Simulation summary

When the etch step *RhBr2 + *Br → RhBr3(g) (the Rh is an adatom, and takes Br from the terrace) on Rh(111) with 1.0 Br/nm² on the terrace (0.99 nm² surface cell) is calculated with r2SCAN+rVV10 (remark: r2SCAN+rVV10's magnetism here may be an artefact), the rhodium-bromine distance in the transition-state geometry, for the bond that forms is 2.74 Å, the Rh–Br separation at the saddle point (shortest of 3 bonds broken in the reaction) is 2.49 Å, the Rh–Br separation at the saddle point (longest of 3 bonds broken in the reaction) is 3.70 Å and the lower bound on ν‡, the imaginary frequency at the saddle point is 37 cm-1.